{"formula": "monoclinic strontium peroxide", "sg": "C2/c, no. 15", "case": "+0.75% shear strain between [010] and [001]", "xc": "vdW-DF-cx", "strain-induced change in total energy [meV/atom]": 0.075, "shear component of the stress tensor [GPa]": 0.243}
{"formula": "SrCu2O3", "sg": "Cmmm", "case": "+2.4% shear strain between [001] and [010]", "xc": "SevenNet-l3i5 (machine-learned potential)", "strain-induced change in total energy [meV/atom]": 0.436, "shear component of the stress tensor [GPa]": 0.427}
{"formula": "orthorhombic La2AlSi", "sg": "Amm2, no. 38", "case": "-3% biaxial strain in the (010) plane", "xc": "PET-OMat-S (machine-learned potential)", "strain-induced change in total energy [meV/atom]": 14.77, "mean in-plane normal stress in the tension-positive convention [GPa]": -2.993}
{"formula": "monoclinic Ag2SnSbSe4", "sg": "P2/m, no. 10", "case": "-2.4% biaxial strain in the (001) plane", "xc": "PET-MAD-S 1.6 (machine-learned potential)", "strain-induced change in total energy [meV/atom]": 6.473, "mean in-plane normal stress in the tension-positive convention [GPa]": -1.892}
{"formula": "CF-type monocalcium aluminate", "case": "-1.5% biaxial strain in the (001) plane", "xc": "PET-OMat-S (machine-learned potential)", "strain-induced change in total energy [meV/atom]": 5.209, "mean in-plane normal stress in the tension-positive convention [GPa]": -5.860}
{"formula": "tetragonal SrSb4O6Br2", "sg": "I4/mmm, no. 139", "case": "+0.75% biaxial strain in the (001) plane", "xc": "SevenNet-l3i5+D3(BJ) (machine-learned potential)", "strain-induced change in total energy [meV/atom]": 0.941, "mean in-plane normal stress in the tension-positive convention [GPa]": 1.131}
{"formula": "monoclinic gallium sesquisulfide", "case": "+1.12% shear strain between [001] and [010]", "xc": "PET-MAD-S 1.6+D3(BJ) (machine-learned potential)", "strain-induced change in total energy [meV/atom]": 0.229, "shear component of the stress tensor [GPa]": 0.306}
{"formula": "cubic titanium(IV) sulfide", "sg": "Fd-3m, no. 227", "case": "-2.4% uniaxial strain along [001]", "xc": "WC", "strain-induced change in total energy [meV/atom]": 1.960, "uniaxial normal stress (compression negative) [GPa]": -1.422}
{"formula": "Fe2Pt7", "sg": "P-31m", "case": "+0.5% uniaxial strain along [0001]", "xc": "MEAM (force field)", "strain-induced change in total energy [meV/atom]": 0.273, "uniaxial normal stress (compression negative) [GPa]": 1.208}
{"formula": "In2Al3AsP4", "sg": "R3m", "case": "+1.6% biaxial strain in the (0001) plane", "xc": "GFN1-xTB (tight binding)", "strain-induced change in total energy [meV/atom]": 4.314, "mean in-plane normal stress in the tension-positive convention [GPa]": 1.853}
{"formula": "tetragonal YHf2Al4", "sg": "I4/mmm, no. 139", "case": "-1.6% biaxial strain in the (001) plane", "xc": "DFT-r2SCAN", "strain-induced change in total energy [meV/atom]": 7.015, "mean in-plane normal stress in the tension-positive convention [GPa]": -3.391}
{"formula": "tetragonal hafnium germanate", "sg": "I41/a, no. 88", "case": "+2.25% shear strain between [110] and [001]", "xc": "DFT-r2SCAN", "strain-induced change in total energy [meV/atom]": 1.385, "shear component of the stress tensor [GPa]": 1.888}
{"formula": "tetragonal PdPt4Ni3", "sg": "I4/mmm, no. 139", "case": "+1.5% biaxial strain in the (110) plane, other dimensions held", "xc": "PET-OMat-S (machine-learned potential)", "strain-induced change in total energy [meV/atom]": 8.645, "mean in-plane normal stress in the tension-positive convention [GPa]": 6.392}
{"formula": "orthorhombic Ba2HgAs2", "sg": "Cmc21, no. 36", "case": "-1.6% biaxial strain in the (001) plane", "xc": "DFT-r2SCAN", "strain-induced change in total energy [meV/atom]": 3.642, "mean in-plane normal stress in the tension-positive convention [GPa]": -1.084}
{"formula": "alpha-tungsten monoboride", "sg": "I41/amd, no. 141", "case": "+4.5% uniaxial strain along [100]", "xc": "CHGNet 0.3.0 (machine-learned potential)", "strain-induced change in total energy [meV/atom]": 0.740, "uniaxial normal stress (compression negative) [GPa]": 1.429}
{"formula": "orthorhombic Co2Pt2Ni", "sg": "Imm2, no. 44", "case": "-1.5% biaxial strain in the (001) plane", "xc": "EAM (force field)", "strain-induced change in total energy [meV/atom]": 4.711, "mean in-plane normal stress in the tension-positive convention [GPa]": -4.023}
{"formula": "tetragonal In4GaN5", "sg": "I4/m, no. 87", "case": "+1.6% uniaxial strain along [100]", "xc": "DFT-PBEsol", "strain-induced change in total energy [meV/atom]": 2.031, "uniaxial normal stress (compression negative) [GPa]": 3.434}
{"formula": "zeta′-Au5Sn", "case": "+3% biaxial strain in the (0001) plane", "xc": "PET-OMat-S (machine-learned potential)", "strain-induced change in total energy [meV/atom]": 6.766, "mean in-plane normal stress in the tension-positive convention [GPa]": 1.694}
{"formula": "SnMoS4", "case": "nanosheet, +3.2% biaxial strain in its plane", "xc": "PET-MAD-S 1.6 (machine-learned potential)", "strain-induced change in total energy [meV/atom]": 21.14, "average in-plane stress (tensile positive) [N/m]": 2.711}
{"formula": "rhombohedral Hg2Cd3Te5", "sg": "R3m, no. 160", "case": "+2% biaxial strain in the (11-20) plane, other dimensions held", "xc": "BLYP+D3(BJ)", "strain-induced change in total energy [meV/atom]": 7.239, "mean in-plane normal stress in the tension-positive convention [GPa]": 1.637}
{"formula": "rhombohedral Zr4CrN5", "sg": "R-3m, no. 166", "case": "+3.6% uniaxial strain along [0001]", "xc": "PET-OMat-S (machine-learned potential)", "strain-induced change in total energy [meV/atom]": 11.95, "uniaxial normal stress (compression negative) [GPa]": 9.465}
{"formula": "rhombohedral GeSi4C2", "sg": "R3m, no. 160", "case": "+1.5% biaxial strain in the (0001) plane, other dimensions held", "xc": "PET-OMAD-S (machine-learned potential)", "strain-induced change in total energy [meV/atom]": 5.019, "mean in-plane normal stress in the tension-positive convention [GPa]": 3.605}
{"formula": "monoclinic Cu2HgSnS3Te", "sg": "Cm, no. 8", "case": "+5.4% shear strain between [001] and [010]", "xc": "DFT-PBEsol", "strain-induced change in total energy [meV/atom]": 5.097, "shear component of the stress tensor [GPa]": 1.322}
{"formula": "LaYbH2O4", "sg": "Pm", "case": "-2.4% biaxial strain in the (100) plane, other dimensions held", "xc": "PET-OMat-S (machine-learned potential)", "strain-induced change in total energy [meV/atom]": 10.22, "mean in-plane normal stress in the tension-positive convention [GPa]": -5.986}